At the r2SCAN level, Ti$_2$W$_3$N$_6$ in #182 shows an enthalpy of formation of -1.07 eV atom⁻¹. According to r2SCAN, Li$_2$CN$_2$ in #139 has an enthalpy of formation of -0.77 eV atom⁻¹. At the r2SCAN level, Co$_2$HfSi in #63 shows an enthalpy of formation of -0.59 eV atom⁻¹. According to r2SCAN+rVV10, Ca$_2$MgCrN$_4$ in #82 has an enthalpy of formation of -0.99 eV atom⁻¹. At the HSE06 level, K2Mg2AsP in P4mm shows an enthalpy of formation of -0.76 eV atom⁻¹. At the r2SCAN+rVV10 level, TlBaCaY(C$_2$O$_4$)$_4$·8H$_2$O in #5 shows an enthalpy of formation of -1.50 eV atom⁻¹. At the r2SCAN level, Mg$_3$AsN in #194 shows an enthalpy of formation of -0.80 eV atom⁻¹. At the HSE06+D3 level, PbIn$_2$Te$_4$ in #166 shows an enthalpy of formation of -0.31 eV atom⁻¹. At the HSE06 level, SrCeGd$_{11}$Cu$_3$O$_{24}$ in #1 shows an enthalpy of formation of -2.89 eV atom⁻¹. At the r2SCAN+rVV10 level, Na2ZnSiSe3S in Pc shows an enthalpy of formation of -0.97 eV atom⁻¹. According to r2SCAN, Zr$_2$Ni$_{12}$P$_7$ in #174 has an enthalpy of formation of -0.78 eV atom⁻¹. According to r2SCAN, NaYP2S6 in P-1, #2 has an enthalpy of formation of -1.09 eV atom⁻¹.